Computed values

r2SCAN predicts that the YPd6Si4(10-10) surface in P-6m2 has a surface energy per unit area of 1.37 J/m2.

r2SCAN gives the Ni2Co3O8(001) surface in C2/m a surface energy per unit area of 0.97 J/m2.

r2SCAN+rVV10 predicts that the Cs2AgNbTe4(013) surface in Fddd has a surface energy per unit area of 0.24 J/m2.

r2SCAN+rVV10 gives the (112) surface of Ca4In2O in I41/amd a surface energy per unit area of 0.86 J/m2.

r2SCAN gives the K2Ni12As7(10-10) surface in P-6 (NM calculation) a surface energy per unit area of 0.53 J/m2.

r2SCAN predicts that the KBaAsO4(001) surface in Pnma has a surface energy per unit area of 0.57 J/m2.

r2SCAN predicts that the Mg6GaGe2(013) surface in Immm has a surface energy per unit area of 0.69 J/m2.

PBEsol gives the UMoC2(011) surface in Pnma a surface energy per unit area of 2.97 J/m2.

r2SCAN predicts that the FeNi5(20-1) surface in C2/m has a surface energy per unit area of 2.18 J/m2.

r2SCAN gives the Ga16Al16As31P(112) surface in Fmm2 a surface energy per unit area of 0.80 J/m2.

r2SCAN predicts that the Ag16PdTa15O48(11-20) surface in R-3 has a surface energy per unit area of 1.21 J/m2.

r2SCAN predicts that the Hf2Ta2Al3(21-31) surface in P6/mmm has a surface energy per unit area of 2.24 J/m2.